DFT results

Calculations on As₄Ba₃Ca₃P₂ (R32, rhombohedral) with HSE06 yield a bulk modulus B_0 of 43 GPa.
With PBEsol, we obtain for Ga₅Ir₆Ni (Immm, orthorhombic) a bulk modulus B_0 of 254 GPa.
Calculations on Al₆W₅ (Cmmm, orthorhombic) with EAM (force field) yield a bulk modulus B_0 of 142 GPa.
Calculations on Ag₃Au₈ (C2/m, monoclinic) with EAM (force field) yield a bulk modulus B_0 of 154 GPa.
Calculations on Co₃Ni₆Pt₂Rh₅ (Fmm2, orthorhombic) with SevenNet-0 (machine-learned potential) yield a bulk modulus B_0 of 220 GPa.
Calculations on CsI₅Tl₄ (Immm, orthorhombic) with PBEsol yield a bulk modulus B_0 of 16 GPa.
Calculations on AgIn₃Sb₂Te₂ (P4̄m2, tetragonal) with LDA yield a bulk modulus B_0 of 47 GPa.
Calculations on AlTi₅Zn₄ (P4/mmm, tetragonal) with PET-OMat-S (machine-learned potential) yield a bulk modulus B_0 of 104 GPa.
With PET-OMAD-S (machine-learned potential), we obtain for ordered LaP₀.₈Sb₀.₂ (C2/m, monoclinic) a bulk modulus B_0 of 65 GPa.
Calculations on InN₈ScY₆ (P2/m, monoclinic) with PET-OMat-S+D3(BJ) (machine-learned potential) yield a bulk modulus B_0 of 167 GPa.
With MACE-MPA-0 (machine-learned potential), we obtain for Nb₃Ti₄ (I4/mmm, tetragonal) (remark: doubtful: it relaxed to a cell whose proportions differ from the given one's by over 8%) a bulk modulus B_0 of 97 GPa.
Calculations on CoFe₂Ge₈Ni (Immm, orthorhombic) with PET-OMat-S (machine-learned potential) yield a bulk modulus B_0 of 106 GPa.